crystal	symmetry	system	theory	remark	result
diamond-cubic Ge	Fd3̄m	Hg on a lattice site, at the measured lattice, charge -1, spin 1/2, about Cs symmetry, nucleus: Ge with 4 Ge at 2.44 to 2.45 Å, 3.94 Å from the atom with the most spin	PBEsol on HSE06 geometries	probably depends on the cell's size; sensitive to the k-mesh	integrated spin magnetization in the atom's Voronoi volume 0.019 electrons
polar orthorhombic (Pca21) Hf₀.₅Zr₀.₅O₂ with Sr on 3.12% of the cation sites and compensating vacancies on 1.56% of the O sites	-	(001) film at -2% biaxial strain, one quasi-random Zr16Hf15SrO63 cell, uniform polarization reversal with oxygen crossing the cation planes, through Pbcm	HSE06 on r2SCAN+rVV10 geometries	-	computed band gap (at the transition state) 5.0 eV